DFT results

[r2SCAN] P-doped wurtzite Al0.67Sc0.33N (4.17% anion substitution), stress-free, one quasi-random Al32Sc16P2N46 cell, single domain (remark: the same calculation in r2SCAN+rVV10 missed its lab check): piezoelectric charge constant d33 = 13.9 pm/V, piezoelectric charge constant d31 = -5.0 pm/V, piezoelectric charge constant d15 = -2.4 pm/V, d33,f of a substrate-clamped film along the c axis = 8.78 pm/V
[PBEsol] polar orthorhombic (Pca21) HfO2 with Ga on 12.5% of the cation sites and Ta on 12.5% of the cation sites, stress-free, one quasi-random Hf24Ga4Ta4O64 cell, single domain, axis 1 the long one and 3 along the polarization as counted from fluorite (remark: not checked against measurements; uncertain, as one strain is very soft; functionals disagree widely): piezoelectric charge constant d33 = -1.9 pm/V
[HSE06] wurtzite Al0.75Sc0.25N with charge-compensating vacancies on 2.08% of cation sites and 2.08% of N sites, stress-free, one quasi-random Al35Sc12N47 cell, single domain: piezoelectric charge constant d33 = 19.2 pm/V, piezoelectric charge constant d31 = -6.3 pm/V, piezoelectric charge constant d15 = -2.1 pm/V, d33,f of a substrate-clamped film along the c axis = 12.04 pm/V
[PBEsol] wurtzite AlN with Li on 8.33% of the cation sites and P on 8.33% of the cation sites, stress-free, one quasi-random Al40Li4P4N48 cell, single domain (remark: the same calculation in r2SCAN+rVV10 missed its lab check): piezoelectric charge constant d33 = 7.4 pm/V, piezoelectric charge constant d31 = -2.9 pm/V, piezoelectric charge constant d15 = -3.1 pm/V, d33,f of a substrate-clamped film along the c axis = 5.24 pm/V
[r2SCAN] wurtzite AlN alloyed with Ga and Lu at 8.33% and 8.33% of the cation sites, respectively, stress-free, one quasi-random Al40Ga4Lu4N48 cell, single domain (remark: the same calculation in r2SCAN+rVV10 missed its lab check): piezoelectric charge constant d33 = 6.1 pm/V, piezoelectric charge constant d31 = -2.5 pm/V, piezoelectric charge constant d15 = -2.9 pm/V, d33,f of a substrate-clamped film along the c axis = 4.42 pm/V
[HSE06] Lu-doped wurtzite GaN with Lu on 25% of cation sites, stress-free, one quasi-random Ga36Lu12N48 cell, single domain (remark: the same calculation in r2SCAN+rVV10 missed its lab check): piezoelectric charge constant d33 = 9.3 pm/V, piezoelectric charge constant d31 = -3.9 pm/V, piezoelectric charge constant d15 = -3.5 pm/V, d33,f of a substrate-clamped film along the c axis = 5.82 pm/V
[HSE06] polar orthorhombic (Pca21) ZrO2 with Al on 6.25% of the cation sites and compensating vacancies on 1.56% of the O sites, stress-free, one quasi-random Zr30Al2O63 cell, single domain, axis 1 the long one and 3 along the polarization as counted from fluorite (remark: not checked against measurements; functionals disagree widely): piezoelectric charge constant d33 = -0.7 pm/V, d33,f of a substrate-clamped film along the c axis = -2.50 pm/V
[r2SCAN] polar orthorhombic (Pca21) HfO2 with Lu on 12.5% of the cation sites and Ta on 12.5% of the cation sites, stress-free, one quasi-random Hf24Lu4Ta4O64 cell, single domain, axis 1 the long one and 3 along the polarization as counted from fluorite (remark: not checked against measurements): piezoelectric charge constant d33 = -1.6 pm/V, piezoelectric charge constant d31 = -4.9 pm/V, piezoelectric charge constant d32 = -1.6 pm/V, piezoelectric charge constant d15 = -3.9 pm/V, piezoelectric charge constant d24 = 7.3 pm/V, d33,f of a substrate-clamped film along the c axis = -3.41 pm/V
[r²SCAN+rVV10] polar o-HfO2 with 18.8% of the cations replaced by Ga and 4.69% of the O sites left vacant as compensation, stress-free, one quasi-random Hf26Ga6O61 cell, single domain, axis 1 the long one and 3 along the polarization as counted from fluorite (remark: not checked against measurements): piezoelectric charge constant d33 = -3.6 pm/V, piezoelectric charge constant d31 = -1.4 pm/V, piezoelectric charge constant d32 = -1.4 pm/V, piezoelectric charge constant d15 = -1.1 pm/V, piezoelectric charge constant d24 = 5.6 pm/V, d33,f of a substrate-clamped film along the c axis = -4.40 pm/V
[LDA] wurtzite GaN with Gd on 33.3% of the cation sites, stress-free, one quasi-random Ga32Gd16N48 cell, single domain (remark: the same calculation in r2SCAN+rVV10 missed its lab check): piezoelectric charge constant d33 = 15.4 pm/V, piezoelectric charge constant d31 = -7.2 pm/V, piezoelectric charge constant d15 = -6.7 pm/V, d33,f of a substrate-clamped film along the c axis = 7.55 pm/V
[LDA] wurtzite AlN alloyed with Ga and Lu at 4.17% and 4.17% of the cation sites, respectively, stress-free, one quasi-random Al44Ga2Lu2N48 cell, single domain (remark: the same calculation in r2SCAN+rVV10 missed its lab check): piezoelectric charge constant d33 = 6.7 pm/V, piezoelectric charge constant d31 = -2.8 pm/V, piezoelectric charge constant d15 = -3.3 pm/V, d33,f of a substrate-clamped film along the c axis = 4.78 pm/V
[r²SCAN+rVV10] ZrO2 (polar orthorhombic, Pca2_1) co-doped with Al on 12.5% and Ge on 6.25% of cation sites, with charge-compensating vacancies on 3.12% of the O sublattice, stress-free, one quasi-random Zr26Al4Ge2O62 cell, single domain, axis 1 the long one and 3 along the polarization as counted from fluorite (remark: not checked against measurements; the polar phase is strongly distorted; uncertain, as one strain is very soft): piezoelectric charge constant d33 = -4.5 pm/V, piezoelectric charge constant d31 = -13.6 pm/V, piezoelectric charge constant d32 = -6.4 pm/V, piezoelectric charge constant d15 = 9.3 pm/V, piezoelectric charge constant d24 = -0.6 pm/V
[HSE06] Ga/F co-substituted polar orthorhombic Hf0.5Zr0.5O2, Ga at 6.25% of the cation sublattice and F at 3.12% of the anion sublattice, stress-free, one quasi-random Hf15Zr15Ga2O62F2 cell, single domain, axis 1 the long one and 3 along the polarization as counted from fluorite (remark: not checked against measurements): piezoelectric charge constant d33 = -1.6 pm/V, piezoelectric charge constant d31 = -7.0 pm/V, piezoelectric charge constant d32 = -1.6 pm/V, piezoelectric charge constant d15 = -7.8 pm/V, piezoelectric charge constant d24 = 7.5 pm/V, d33,f of a substrate-clamped film along the c axis = -3.64 pm/V
[r2SCAN] wurtzite AlN alloyed with Li and V at 4.17% and 4.17% of the cation sites, respectively, stress-free, one quasi-random Al44Li2V2N48 cell, single domain (remark: the same calculation in r2SCAN+rVV10 missed its lab check): piezoelectric charge constant d33 = 6.0 pm/V, piezoelectric charge constant d31 = -2.3 pm/V, piezoelectric charge constant d15 = -2.2 pm/V, d33,f of a substrate-clamped film along the c axis = 4.60 pm/V
[r2SCAN] wurtzite-structure AlN alloyed with Sc at 33.3% cation-site occupancy, Sc atoms filling entire columns along c, stress-free, Al32Sc16N48 cell, single domain: piezoelectric charge constant d33 = 17.1 pm/V, piezoelectric charge constant d31 = -6.3 pm/V, piezoelectric charge constant d15 = -2.4 pm/V, d33,f of a substrate-clamped film along the c axis = 10.04 pm/V
[PBEsol] Lu-doped wurtzite GaN with Lu on 50% of cation sites, stress-free, one quasi-random Ga24Lu24N48 cell, single domain (remark: the same calculation in r2SCAN+rVV10 missed its lab check): piezoelectric charge constant d33 = 36.4 pm/V, piezoelectric charge constant d31 = -13.9 pm/V, piezoelectric charge constant d15 = -2.9 pm/V, d33,f of a substrate-clamped film along the c axis = 15.28 pm/V